Computed values

r2SCAN+D4 gives WMoO6 (Pm) a formation energy from the elements of -2.2 eV/atom.
r2SCAN+U, with Yb²⁺ and U = 5 eV predicts that H₃NiYb (No. 221) (U: 5, valence: 2) has a top of the occupied 4f states (r2SCAN+U) of -1.4 eV.
r2SCAN, from the optical spectrum gives BaS₃Ta (No. 194) a free-carrier plasma frequency ω_p of 2.60 eV.
r2SCAN+rVV10 gives Ti2O3 (Cmcm) a highest magnetic moment on any atom of 0.42 μ_B, a magnetization of 0.00 T, a spin polarization ratio at the Fermi energy (absolute value) of 0.0 % and an energetic preference for ferromagnetism over the lowest-lying alternative ordering of -7 meV per magnetic atom.